formula & space group & system & theory & remark & result & experiment \\
\hline
Au$_{4}$Cu$_{2}$Zn$_{3}$ & - & (001) slab, about 12 Å thick (on the ordered crystal's own axes), with Cd for the outermost Au & HISS & - & work function Φ 4.14 eV & - \\
scheelite-type lutetium orthophosphate(001) & - & 13.7 Å film & DFT-HSE06 & - & CBM depth below vacuum 1.71 eV & - \\
ordered Rb$_{0.5}$Li$_{0.5}$Cl & P4/nmm, tetragonal & neutral native Li interstitial, 32-atom cell & DFT-PBEsol & - & calculated largest eigenvalue gap in the neighborhood of the Fermi level 4.637 eV; calculated gap between the highest occupied and lowest unoccupied levels 0.000 eV & - \\
Ni2V2O7 & C2/m & - & DFT-PBEsol & doubtful & orientationally averaged effective hole mass (harmonic average) 0.966 m_0 & - \\
NaLi3PtO4 & Cm & - & r2SCAN+rVV10 & - & ΔH$_{f}$ -1.46 eV per atom & - \\
15R-silicon carbide & - & Bi at the Si position (site 3 of 5), 1 in 20 & DFT-PBEsol & - & energy of substitution 6.29 eV & - \\
CaRuNiGa2 & I-4m2 & - & vdW-DF2 & - & DOS within ~0.2 eV of E$_{F}$ 0.348 states/eV per atom & - \\
Ag$_{7}$Al$_{3}$ & Pmm2, orthorhombic & - & PET-MAD-S 1.6 (machine-learned potential) & - & bulk modulus 87 GPa & - \\
copper iron tin sulfide & P-42m, tetragonal & - & DFT-r2SCAN & - & magnetic moment 0.50 μ_B/atom & - \\
ordered CaPdSn$_{0.5}$Ge$_{1.5}$ & Cm, monoclinic & - & PET-MAD-S 1.6 (machine-learned potential) & - & transverse acoustic velocity v$_{T}$ in polycrystalline form 2.226 km/s; Debye temperature Θ$_{D}$ from the average sound velocity 273.0 K & - \\
Ru4FeIr4 & I4/mmm & (101) surface, 3.4 Å film & DFT-r2SCAN & - & DOS within ~0.2 eV of E$_{F}$ 1.094 states/eV per atom; degree of spin polarisation around E$_{F}$ -2.82 %; highest spin moment of any atom 3.241 Bohr magnetons & - \\
In5AlP4As2 & Pm & neutral As-on-P antisite (site 3 of 4), 24-atom cell, from the pure elements & DFT-HSE06 & doubtful: it includes the strain energy of another functional's geometry & E$_{form}$ 0.01 eV & - \\
Sc$_{3}$GeS$_{2}$ & P-3m1, trigonal & - & DFT-HSE06 & - & DOS within ~0.2 eV of E$_{F}$ 0.276 states/eV per atom & - \\
AlAgRuMo$_5$ & Pmm2 & - & DFT-HSE06 & doubtful: the average over energy may be far from the value at the Fermi level itself, and can even change the other way & DOS within ~0.4 eV of E$_{F}$ 0.471 states/eV per atom & - \\
MgY$_{3}$Rh$_{8}$ & Cm, monoclinic & - & DFT-HSE06 & - & DOS within ~0.4 eV of E$_{F}$ 0.546 states/eV per atom & - \\
SnZnTe$_{2}$ & P6$_{3}$mc, hexagonal & two-dimensional structure, 2 layers & HSE06+D3(BJ) & - & calculated band gap 0.64 eV & - \\
Fe$_{4}$Pt(110) & I4/m, tetragonal & 9.2 Å film & HISS & - & calculated band gap 0.00 eV & - \\
Ba$_{3}$SiCl$_{2}$ & Immm, orthorhombic & neutral Cl vacancy defect, 30-atom cell, from the pure elements & BEEF-vdW & doubtful: it includes the strain energy of another functional's geometry & E$_{form}$ 4.48 eV & - \\
Fe$_{2}$PtNi(10-10) & R-3m, rhombohedral & 5.3 Å film & DFT-HSE06 & - & work function Φ 4.58 eV & - \\
PbMn2O6 & P-31m & - & DFT-HSE06 & not the ground state & magnetic moment 0.67 μ_B/atom & - \\
NbRu3 & I4/mmm & (100) surface, 7.7 Å film & DFT-PBEsol & - & work function Φ 4.51 eV & - \\
LaPd$_{2}$Hg$_{2}$ & Fmmm, orthorhombic & - & DFT-r2SCAN & - & volume per atom 22.4 Å³/atom & - \\
double perovskite Ba$_{2}$YOsO$_{6}$(110) & - & 5.9 Å film & MACE-MPA-0 (machine-learned potential) & not the ground state & γ$_{surf}$ 1.13 J m⁻² & - \\
chalcopyrite BeGeN$_{2}$(110) & - & 5.9 Å film & DFT-r2SCAN & - & CBM depth below vacuum 3.72 eV & - \\
Y3ScAg2 & P4/mmm & (110) surface, 5.0 Å film & DFT-r2SCAN & - & average distance from each atom to its closest neighbor 2.974 Å; height difference between the highest and lowest nuclei in the film 2.530 Å; smallest interatomic separation 2.943 Å & - \\
TiAg$_{3}$Zn$_{12}$ & P4/mmm, tetragonal & neutral antisite Ti on the Zn sublattice (site 5 of 5), 32-atom cell, from the pure elements & DFT-PBEsol & - & E$_{form}$ 0.23 eV & - \\
hexagonal gadolinia(11-20) & P-3m1, trigonal & 7.4 Å film & EV93 & - & CBM depth below vacuum 1.52 eV & Gd2O3 (Ia-3): electron affinity 2.5 eV \\
Cu$_{3}$AgIn$_{4}$Te$_{8}$ & R3m, rhombohedral & - & DFT-r2SCAN & - & volume per atom 31.2 Å³/atom & - \\
WSnS$_{4}$ & Cm, monoclinic & two-dimensional structure, 3 layers & r2SCAN+rVV10 & - & calculated band gap 0.00 eV & - \\
KIBr$_{6}$ & P-1, triclinic & - & PBE0 & - & calculated largest eigenvalue gap in the neighborhood of the Fermi level 3.472 eV; calculated gap between the highest occupied and lowest unoccupied levels 3.472 eV & - \\
TaNbVW9 & Imm2 & - & DFT-PBEsol & - & volume per atom 15.7 Å³/atom & - \\
ordered SnS$_{0.5}$Se$_{1.5}$ & Pmn2$_{1}$, orthorhombic & two-dimensional structure, 1 layer & HSE06+D3 & - & cleaving energy 0.21 J m⁻² & - \\